Compound; System; Theory; Remark; O 1s binding energy shift without final-state effects, relative to the O average in the defect-free film [eV]; O 1s binding energy shift in the initial-state approximation, relative to the same atom without the defect [eV]
amorphous InGaZnO4 generated with a cooling rate of 270 K/ps; "O atom (bonded to 3 In and 1 Zn; 3.63 Å from the defect) at an O vacancy holding two H (charge +2; as one H on metal and a hydroxyl; the missing O was bonded to 1 In, 1 Ga and 2 Zn; nearest metals Ga at 1.8 Å, Zn at 2.1 Å, In at 2.3 Å, Zn at 2.5 Å and Zn at 3.3 Å)"; r2SCAN; "not checked against measurements; a learned potential made the glass; without the cell's charged background, about 0.2 eV higher per unit of positive charge; with the core hole its sign may differ"; 0.42; 0.29